a-Nb2O5-SiO2-TeO2 (21.2 mol% Nb2O5 and 8.5 mol% SiO2, balance TeO2) / r²SCAN+rVV10 (remark: a learned potential made the glass) / mass density 4.979 g/cm3 / elastic modulus 54.0 GPa / mean number of nearest neighbours around a cation 4.52 / average bond length d_avg 1.937 Å / energy of formation ΔE_f -1.89 eV atom⁻¹
a-SiO2-BaO (37 mol% BaO, balance SiO2) / r²SCAN+rVV10 (remark: a learned potential made the glass) / mass density 3.812 g/cm3 / elastic modulus 56.4 GPa / mean number of nearest neighbours around a cation 5.40 / average bond length d_avg 2.271 Å / energy of formation ΔE_f -3.15 eV atom⁻¹
a-Al0.44Hf0.24Si0.21Y0.11OxNy (N/(N+O) = 0.3) / r²SCAN+rVV10 (remark: a learned potential made the glass) / mass density 5.215 g/cm3 / elastic modulus 148 GPa / mean number of nearest neighbours around a cation 4.92 / average bond length d_avg 1.970 Å / energy of formation ΔE_f -2.73 eV atom⁻¹
amorphous Co79Zr16B5 / DFT (r2SCAN) (remark: a learned potential made the glass) / mass density 8.266 g/cm3 / mean coordination number ⟨r⟩ 12.2 / average bond length d_avg 2.588 Å / energy of formation ΔE_f -0.0246 eV atom⁻¹
a-As0.4Te0.6 / a learned potential / mass density 5.465 g/cm3 / number of atoms per unit volume 30.89 atoms/nm³ / average coordination 2.59
a-Ga15Sb10Se8Te67 / r²SCAN+rVV10 (remark: a learned potential made the glass) / mass density 5.543 g/cm3 / elastic modulus 21.0 GPa / mean coordination number ⟨r⟩ 2.71 / average bond length d_avg 2.745 Å / energy of formation ΔE_f -0.101 eV atom⁻¹
a-Ta2O5-Al2O3-MgO-SiO2 (25 mol% Ta2O5, 25 mol% SiO2 and 22.1 mol% Al2O3, balance MgO) / a learned potential / mass density 4.756 g/cm3 / number of atoms per unit volume 74.84 atoms/nm³ / mean cation co-ordination number 4.818
a-Ga12Ge18Se70 / a learned potential / mass density 4.179 g/cm3 / number of atoms per unit volume 32.81 atoms/nm³ / average coordination 2.665
a-Si0.62B0.38OxNy (N/(N+O) = 0.41) / r²SCAN+rVV10 (remark: a learned potential made the glass) / mass density 2.338 g/cm3 / elastic modulus 103 GPa / mean number of nearest neighbours around a cation 3.55 / average bond length d_avg 1.595 Å / energy of formation ΔE_f -1.96 eV atom⁻¹
a-Ba0.13Te0.87O1.87 / r²SCAN+rVV10 (remark: a learned potential made the glass) / mass density 5.581 g/cm3 / elastic modulus 39.6 GPa / mean number of nearest neighbours around a cation 4.71 / average bond length d_avg 2.191 Å / energy of formation ΔE_f -1.33 eV atom⁻¹
a-Hf0.62Mg0.23Zr0.15OxNy (N/(N+O) = 0.31) / r²SCAN+rVV10 (remark: a learned potential made the glass) / mass density 8.039 g/cm3 / elastic modulus 151 GPa / mean number of nearest neighbours around a cation 5.74 / average bond length d_avg 2.116 Å / energy of formation ΔE_f -2.91 eV atom⁻¹
a-Hf0.73Si0.15Al0.12OxNy (N/(N+O) = 0.43) / r²SCAN+rVV10 (remark: a learned potential made the glass) / mass density 8.335 g/cm3 / elastic modulus 155 GPa / mean number of nearest neighbours around a cation 5.41 / average bond length d_avg 2.057 Å / energy of formation ΔE_f -2.66 eV atom⁻¹